DFT results

r2SCAN+rVV10//rev-vdW-DF2 gives Al(N(CH3)2)(Me-amd)(ads) → Al(N(CH3)2)(ads) + Me-amd(ads) on RhAl(110) (Al/Rh termination) (Me-amd: N,N'-dimethylacetamidinate) (remark: the same calculation in rev-vdW-DF2 missed its lab check) an activation barrier from the adsorbed reactant of 1.15 eV.
transition-state theory on r2SCAN+rVV10 gives the reaction MoCl5 → MoCl4* + Cl* at a full inhibitor layer of benzotriazole (bound by benzotriazole → C6H5N3*; 2.0 per nm²) on pristine W(110) (surface cell area 1.48 nm², p = 10 Pa) (remark: not checked against measurements; an unconfirmed saddle; the inhibitors move aside, over an unknown barrier; with estimated vibrations) a log10 of the net rate per site in s⁻¹, ignoring competing reactions (250 °C) of 4.1, a log10 of the net rate per site in s⁻¹, ignoring competing reactions (400 °C) of 4.1 and a log10 of the net rate per site in s⁻¹, ignoring competing reactions (550 °C) of 4.0.
DD-RSH-CAM predicts that rhodium incorporated on the tin sublattice (Rh_Sn) in tetragonal rutile tin(IV) oxide (remark: less sure for a partly filled d or f shell; the host's gap may be too wide) has a transition level above valence band (+1/0) of 1.53 eV, a transition level below conduction band (+1/0) of 2.61 eV, a transition level above valence band (0/-1) of 2.82 eV and a transition level below conduction band (0/-1) of 1.32 eV.
ωB97M-V/SMD//B3LYP-D4 with no outer waters predicts that the aqueous conversion of [CdF2(H2O)4] (distorted octahedral, singlet) to [CdF2(H2O)2] (tetrahedral, singlet) (water in the balanced reaction taken as liquid) (remark: not checked against measurements) has a standard Gibbs energy change at 25 °C of 0.8 kJ/mol.
HSE06 predicts that an In atom (bonded to 4 O at 1.96 to 2.17 Å; 6.1 Å from the defect's centre; 0.3 Å into the amorphous SiO2 from the interface) at an O vacancy with added N (charge +4; spin moment 1 μB; 0.4 Å into the amorphous SiO2 from the interface) in a stack of amorphous InGaZnO4 with an amorphous SiO2 overlayer (remark: one small model of the interface; includes a wider rearrangement of the stack; atoms move off their sites; the passivant doesn't stay bonded at the defect) has an intrinsic-atomic-orbital (IAO) charge of In (ground state) of 1.36 e.
one-shot HSE06 on r2SCAN+rVV10 orbitals and geometries predicts that a free-standing (100) film of 6 cation layers cut from polar orthorhombic (Pca21) Hf0.5Zr0.5O2 (polar axis c, Hf and Zr in alternate planes, with 1 HCl taken up on each face per 26 Å² cell) (remark: not checked against measurements; sensitive to the arrangement of H) has a change in ionisation energy from the bare film (from the bulk band edge, mean of both faces) of 0.56 eV.
r2SCAN gives a Ga atom (bonded to 4 O; 2.64 Å from the defect) at an O vacancy holding two H (charge 0; as two H on metals; the missing O was bonded to 3 In and 1 Ga; nearest metals Ga at 1.9 Å, In at 2.2 Å, In at 2.3 Å, In at 2.5 Å and In at 3.4 Å) in amorphous In-Ga oxide (In:Ga = 2:1) (remark: not checked against measurements; a learned potential made the glass; with the core hole its sign may differ) an initial-state Ga 1s binding-energy shift (relative to its element's mean in the defect-free film) of 0.17 eV and an initial-state Ga 1s binding-energy shift (relative to the same atom without the defect) of 0.10 eV.
r2SCAN predicts that zinc at an interstitial site (Zn_i) in diamond cubic elemental silicon (spin state with total moment 1 μB for defect charge +1 and 0 μB for defect charge 0) (remark: such energies were too low in their lab check) has a vertical emission energy if radiative (electron capture at charge +1) of 0.37 eV, a vertical photoionization energy (electron release from charge 0) of 0.39 eV, a vertical emission energy if radiative (hole capture at charge 0) of 0.38 eV and a vertical photoionization energy (hole release from charge +1) of 0.40 eV.
r2SCAN predicts that sphalerite zinc monoselenide has a top of the phonon bands (216-site supercell, without LO-TO splitting) of 248 cm-1.
LDA gives t-ZrO2:Sr (P42/nmc) with 3.12% Sr on the cation sublattice and 1.56% charge-compensating V_O on the O sublattice (lattice-matched to the polar phase's (001) plane under -1% biaxial strain, own minimum-energy orientation, cation disorder from a single Zr31SrO63 SQS) (remark: not checked against measurements) a mean optical permittivity of 5.50.
transition-state theory on rev-vdW-DF2//r2SCAN+rVV10 gives HfI4 adsorbed on a full inhibitor layer of 3-hexyne (bound by hexyne → C6H9* + ½ H2; 2.7 per nm²) on pristine Cu(111) (surface cell area 1.48 nm², p = 10 Pa) (remark: not checked against measurements; the inhibitors move aside, over an unknown barrier; with estimated vibrations) a log10 of the equilibrium fractional coverage by the intact molecule, ignoring reactions (250 °C) of -4.8.
CCSD(T)//PBE0-D3(BJ) predicts that the gas-phase reaction PH2(NCO) → PH + HNCO (remark: not checked against measurements) has a reaction enthalpy at 298 K of 199.7 kJ/mol.
harmonic transition-state theory on r2SCAN+rVV10//rev-vdW-DF2 predicts that hydrogen transfer from CH3CNCH3* to the Sc/Si-terminated ScSi(010) surface (c < a < b axis convention) to give CH3NCCH2* and H* (remark: the same calculation in rev-vdW-DF2 missed its lab check on barriers; the program warned about an electronic state) has a log10 of the forward rate constant in s⁻¹ (200 °C) of 5.0, a log10 of the forward rate constant in s⁻¹ (300 °C) of 6.1 and a log10 of the forward rate constant in s⁻¹ (400 °C) of 7.0.
B2GP-PLYP-D3(BJ)//ωB97X-D3(BJ) predicts that gaseous LaCl2(NMe2) (name: dichloro(dimethylamido)lanthanum) (remark: not checked against measurements) has a vertical ionization energy of 8.43 eV, an adiabatic ionization energy of 7.63 eV, a vertical electron affinity of 0.87 eV, an adiabatic electron affinity of 0.97 eV and an anion vertical detachment energy of 1.07 eV.
r2SCAN gives iridium (Ir) in Fm-3m, No. 225 (stretched along [111], otherwise unconstrained) a volume change (at 1% tensile strain) of 0.6 %, a volume change (at 2.5% tensile strain) of 1.5 %, a volume change (at 5% tensile strain) of 3.2 % and a volume change (at 7.5% tensile strain) of 4.9 %.
LDA predicts that Pca2_1 HfO2:V with 12.5% V and 3.12% charge-compensating vacancies, both on the cation sublattice (fully relaxed, one Hf27V4O64 SQS, uniform shift-across (SA) switching path through Pbcm, O passing through the cation planes) (remark: not checked against measurements) has a switching barrier of 133.2 meV per formula unit, an energy of the reversed state relative to the start, with the dopants left in place of 6.2 meV per formula unit and a spontaneous polarization (half the charge switched along c) of 79.8 μC/cm².